formula  space group  system  theory  remark  result
γ-TiCu  P4/nmm  -  DFT (r2SCAN)  -  density of states within about 0.2 eV of the Fermi level 0.580 states/eV per atom; mean Fermi velocity 3.894 10⁵ m/s
In3P2As  C222  +1% uniaxial deformation along [010]  GFN1-xTB (tight binding)  -  energy relative to the unstrained cell 0.330 meV/atom; uniaxial stress, positive in tension 0.403 GPa
InGa3O6  R3  -0.75% uniaxial strain along [0001]  DFT-PBEsol  -  energy relative to the unstrained cell 0.488 meV/atom; uniaxial stress, positive in tension -1.751 GPa
NbWTe3S  -  sheet  WC  -  density of states within about 0.2 eV of the Fermi level 0.737 states/eV per atom
Ti6CN5  P2/m  -  DFT-PBE  doubtful: it includes the strain energy of another functional's geometry  formation energy -1.60 eV per atom
CuTlO2  P4/mmm  external pressure of 12 GPa  PET-MAD-S 1.6 (machine-learned potential)  -  volume 11.6 Å³ per atom
Fe4Co3Ni  I4/mmm  -  DFT-PBE  -  bulk modulus 189 GPa
In5PAs4  I-4  -  GFN1-xTB (tight binding)  -  volume 27.8 Å³ per atom